First-principles data

When H–Si(NH)–CH2–Si–OCH3 dimers under −1% strain is calculated with PBE, the strain and crowding energy is 1.71 eV per dimer and the ionisation energy is 3.45 eV. We ran PBE on a +0.5%-strained surface of H2P–Si–Si–F dimers and found that its strain and crowding energy is 0.05 eV per dimer and its ionisation energy is 5.27 eV. When F–Si(O)–CH2–Si–Cl dimers at +2% strain is calculated with PBE, the strain and crowding energy is 0.96 eV per dimer and the ionisation energy is 5.33 eV. We ran PBE on HO–Si(O)(O)–Si–SH dimers at +0.5% strain and found that its strain and crowding energy is 0.44 eV per dimer. When the F–Si–O–Si–OCH3 dimer configuration under +2% strain is calculated with PBE, the strain and crowding energy is -0.23 eV per dimer and the ionisation energy is 4.58 eV. We ran PBE on the F–Si(O)(O)–O–Si–Cl dimer and found that its strain and crowding energy is 0.44 eV per dimer and its ionisation energy is 6.00 eV. When H–Si–CH2–Si–Br dimers is calculated with PBE, the strain and crowding energy is 0.35 eV per dimer and the ionisation energy is 4.96 eV. When the H–Si(μ-O)Si–OH surface dimer is calculated with PBE, the strain and crowding energy is -0.09 eV per dimer and the ionisation energy is 4.59 eV.